Computed values

At the r²SCAN level, Zr2Zn3In in Fmmm shows a bare conduction-electron plasma energy Ep of 3.22 eV, a minimum Drude plasma frequency over polarization directions of 2.99 eV, a lowest plasmon energy ħω_pl of 14.60 eV, an αs (opaque sample) of 50 %, a visible light transmittance of a 10 nm film of 28 % and a spectral width of the hyperbolic regime of 0.00 eV.
At the HSE06 level, ScTeCl in Pmmn shows a computed bandgap of 1.09 eV.